DFT results

1. L10 FeNi (P4/mmm): GGA-PBEsol lattice constant a 2.467 Å, lattice constant c 3.534 Å, mass density 8.841 g/cc, average distance from each atom to its closest neighbor 2.467 Å, distance from iron to the closest atom in its first coordination shell 2.467 Å, maximum first-shell bond length around iron 2.483 Å [experimental value: a = 2.533, c = 3.582 Å (tetrataenite, X-ray diffraction); FeNi (tetrataenite, P4/mmm): density 8.28 g/cm³]
2. HgZn3Te4 (P3m1), +1.5% (11-20) biaxial strain: r²SCAN lattice constant a 4.424 Å, lattice constant c 14.73 Å, mass density 6.114 g/cc, average distance from each atom to its closest neighbor 2.693 Å, distance from zinc to the closest atom in its first coordination shell 2.668 Å, maximum first-shell bond length around zinc 2.703 Å
3. Hf2ZrTiO8 (P-42m): GGA-PBEsol lattice constant a 5.024 Å, lattice constant c 5.037 Å, mass density 8.151 g/cc, average distance from each atom to its closest neighbor 1.989 Å, distance from hafnium to the closest atom in its first coordination shell 2.077 Å, maximum first-shell bond length around hafnium 2.301 Å
4. α-V2O5 (Pmmn): r²SCAN lattice constant a 3.549 Å, cell length b 11.59 Å, lattice constant c 4.273 Å, mass density 3.437 g/cc, average distance from each atom to its closest neighbor 1.697 Å [experimental value: a = 11.52 Å (oP14, on the paper's own axes), density 3.4 g/cm³ (α)]